Calculated properties

| Crystal | Symmetry | Case | Theory | Remark | Result | experiment |
|---|---|---|---|---|---|---|
| CsCaSbCl6 | No. 149 | (0001) biaxial strain, ε = +1% | hybrid DFT (HSE06) | - | onset of strong absorption (10 per μm) 4.482 eV; reflectance at 589 nm 7.647 %; refractive index at 589 nm 1.764; extinction coefficient at 589 nm 0.000; refractive index at 193 nm 2.376; extinction coefficient at 193 nm 0.609 | - |
| CdSe | No. 217 | in the HgSe lattice | DFT (r2SCAN) | - | onset of strong absorption (10 per μm) 2.614 eV; reflectance at 589 nm 19.32 %; refractive index at 589 nm 2.529; extinction coefficient at 589 nm 0.291; refractive index at 193 nm 1.539; extinction coefficient at 193 nm 1.076 | unstrained CdSe (P63mc): refractive index 2.56 (low-intensity index) |
| Zr2HfS2Se4 | No. 156 | (0001) biaxial strain, ε = +1.5% | r2SCAN+rVV10 | - | onset of strong absorption (10 per μm) 1.734 eV; reflectance at 589 nm 40.95 %; refractive index at 589 nm 4.019; extinction coefficient at 589 nm 1.427; refractive index at 193 nm 1.771; extinction coefficient at 193 nm 2.062 | - |
| SrGe3Te4 | No. 6 | in the BaGe3Te4 lattice | evGW0@r2SCAN | - | onset of strong absorption (10 per μm) 1.503 eV; reflectance at 589 nm 43.32 %; refractive index at 589 nm 4.328; extinction coefficient at 589 nm 1.469; refractive index at 193 nm 1.118; extinction coefficient at 193 nm 2.023 | - |
| K2MgIBr3 | No. 71 | at a pressure of 1.5 GPa | DFT (r2SCAN) | - | onset of strong absorption (10 per μm) 5.555 eV; reflectance at 589 nm 8.197 %; refractive index at 589 nm 1.802; extinction coefficient at 589 nm 0.000; refractive index at 193 nm 2.389; extinction coefficient at 193 nm 0.503 | - |
| CdPb3SSe3 | Amm2 | Amm2 order | hybrid DFT (HSE06) | - | onset of strong absorption (10 per μm) 2.025 eV; reflectance at 589 nm 43.75 %; refractive index at 589 nm 4.817; extinction coefficient at 589 nm 0.646; refractive index at 193 nm 0.904; extinction coefficient at 193 nm 1.554 | - |
| BiVO4 | No. 63 | - | DFT (r2SCAN) | - | onset of strong absorption (10 per μm) 2.939 eV; reflectance at 589 nm 17.82 %; refractive index at 589 nm 2.461; extinction coefficient at 589 nm 0.000; refractive index at 193 nm 2.592 | BiVO4 (phase not stated): refractive index 2.45 (single crystal, at 670 nm, mean refractive index) |
| KRbU2O6 | Fm-3m | - | DFT (PBEsol) | - | onset of strong absorption (10 per μm) 3.136 eV; reflectance at 589 nm 17.34 %; refractive index at 589 nm 2.427; extinction coefficient at 589 nm 0.002; refractive index at 193 nm 1.829; extinction coefficient at 193 nm 1.170 | - |
| MgGaSiN3 | Cc | - | hybrid DFT (HSE06) | - | onset of strong absorption (10 per μm) 6.018 eV; reflectance at 589 nm 12.04 %; refractive index at 589 nm 2.062; extinction coefficient at 589 nm 0.000; refractive index at 193 nm 2.692; extinction coefficient at 193 nm 0.204 | - |
| Zn2Hg2SSe3 | P-421m | - | hybrid DFT (HSE06) | - | onset of strong absorption (10 per μm) 2.429 eV; reflectance at 589 nm 22.20 %; extinction coefficient at 589 nm 0.334; refractive index at 193 nm 2.735; extinction coefficient at 193 nm 1.741 | - |
| VPO5 | No. 129 | - | HSE06+D3 | - | onset of strong absorption (10 per μm) 3.696 eV; reflectance at 589 nm 10.81 %; refractive index at 589 nm 1.980; extinction coefficient at 589 nm 0.000; refractive index at 193 nm 2.161; extinction coefficient at 193 nm 0.833 | - |
| SbN9 | No. 148 | - | GW (G0W0 from HSE06) | - | onset of strong absorption (10 per μm) 5.991 eV; reflectance at 589 nm 11.01 %; refractive index at 589 nm 1.993; extinction coefficient at 589 nm 0.000; refractive index at 193 nm 3.410; extinction coefficient at 193 nm 0.529 | - |
| La3Cu3Sb4 | I-43d | at 6 GPa | HSEsol | - | onset of strong absorption (10 per μm) 1.357 eV; reflectance at 589 nm 54.80 %; refractive index at 589 nm 4.638; extinction coefficient at 589 nm 3.043; refractive index at 193 nm 1.440; extinction coefficient at 193 nm 2.502 | - |
| InAl2As3 | No. 8 | ordered Imm2 structure | SCAN0 | - | onset of strong absorption (10 per μm) 3.718 eV; reflectance at 589 nm 24.43 %; refractive index at 589 nm 2.955; extinction coefficient at 589 nm 0.000; refractive index at 193 nm 2.171; extinction coefficient at 193 nm 2.765 | - |
| Li2TlAsS4 | I-42m | +1.5% biaxial strain in the (100) plane | DFT (r2SCAN) | - | onset of strong absorption (10 per μm) 3.192 eV; reflectance at 589 nm 21.15 %; refractive index at 589 nm 2.701; extinction coefficient at 589 nm 0.066; refractive index at 193 nm 2.203; extinction coefficient at 193 nm 1.904 | - |
| scheelite HfGeO4 | - | (110) biaxial strain, ε = +2.4% | hybrid DFT (HSE06) | - | onset of strong absorption (10 per μm) 6.343 eV; reflectance at 589 nm 11.10 %; refractive index at 589 nm 1.999; extinction coefficient at 589 nm 0.000; refractive index at 193 nm 2.607; extinction coefficient at 193 nm 0.203 | - |
| Mg2SiO4 | C2/m | - | DFT (PBEsol) | - | onset of strong absorption (10 per μm) 5.693 eV; reflectance at 589 nm 8.844 %; refractive index at 589 nm 1.847; extinction coefficient at 589 nm 0.000; refractive index at 193 nm 2.113; extinction coefficient at 193 nm 0.226 | Mg2SiO4 (forsterite): refractive index 1.67 (at 589 nm, single value for birefringent crystal) |
| MgB2GeO6 | No. 148 | at a pressure of 4 GPa | DFT (PBEsol) | - | onset of strong absorption (10 per μm) 5.746 eV; reflectance at 589 nm 9.376 %; refractive index at 589 nm 1.883; extinction coefficient at 589 nm 0.000; refractive index at 193 nm 2.301; extinction coefficient at 193 nm 0.304 | - |
| YGaN2 | No. 164 | - | hybrid DFT (HSE06) | - | onset of strong absorption (10 per μm) 2.467 eV; reflectance at 589 nm 27.35 %; refractive index at 589 nm 3.163; extinction coefficient at 589 nm 0.291; refractive index at 193 nm 2.548; extinction coefficient at 193 nm 1.556 | - |
| PF3 | Ama2 | - | HSEsol | - | onset of strong absorption (10 per μm) 7.538 eV; extinction coefficient at 589 nm 0.000 | - |
| Sb2S3 | P21/m | - | OFR2 | - | onset of strong absorption (10 per μm) 1.444 eV; reflectance at 589 nm 48.91 %; refractive index at 589 nm 4.539; extinction coefficient at 589 nm 2.203; refractive index at 193 nm 1.234; extinction coefficient at 193 nm 1.796 | Sb2S3 (amorphous): refractive index 3.148 (at 633 nm, ellipsometry) |
| LiBi2NbO6 | No. 146 | R3 chemical order, 71% hetero-pairs | hybrid DFT (HSE06) | doubtful: a label or description may not fit the structure that was computed | onset of strong absorption (10 per μm) 4.269 eV; reflectance at 589 nm 18.50 %; refractive index at 589 nm 2.510; extinction coefficient at 589 nm 0.000; refractive index at 193 nm 2.646; extinction coefficient at 193 nm 1.730 | - |
| stillwellite-type PbBPO5 | - | (10-10) biaxial strain, ε = -1.2% | DFT (r2SCAN) | - | onset of strong absorption (10 per μm) 5.560 eV; reflectance at 589 nm 9.443 %; refractive index at 589 nm 1.887; extinction coefficient at 589 nm 0.000; refractive index at 193 nm 2.395; extinction coefficient at 193 nm 0.498 | - |
| Au2MgSiS3Se | No. 8 | - | hybrid DFT (HSE06) | - | onset of strong absorption (10 per μm) 3.227 eV; reflectance at 589 nm 20.38 %; refractive index at 589 nm 2.646; extinction coefficient at 589 nm 0.000; refractive index at 193 nm 2.231; extinction coefficient at 193 nm 1.457 | - |